First-principles data

| compound | space group | functional | smallest first-neighbour distance of platinum [Å] | maximum first-shell bond length around platinum [Å] |
|---|---|---|---|---|
| monoclinic Nb₂PtS₆ | #12 | r2SCAN+D3(BJ) | 2.325 | 2.332 |
| monoclinic Cu₅PtCo | #8 | PBEsol | 2.548 | 2.611 |
| monoclinic Pt₂K₂RbCsTe₄ | #5 | HSE06 | 2.644 | 2.656 |
| monoclinic Pt₅Yb | #8 | PBEsol | 2.616 | 3.298 |
| monoclinic Ni₃Pt₂B₂ | #12 | r²SCAN | 2.219 | 2.219 |
| β-Pt₃Nb | - | r²SCAN | 2.732 | 2.869 |
| monoclinic In₃Pt₇ | #12 | r²SCAN | 2.760 | 2.946 |
| W2Pt4Ni3 | C2/m | r²SCAN | 2.579 | 2.786 |
| PtPd3Ge4 | Pm | r²SCAN | 2.484 | 3.010 |
| monoclinic PtSn₂TiS₈ | #8 | r2SCAN+rVV10 | 2.397 | 2.399 |
| monoclinic Ni₈PtFeMn₂ | #8 | PBEsol | 2.508 | 2.569 |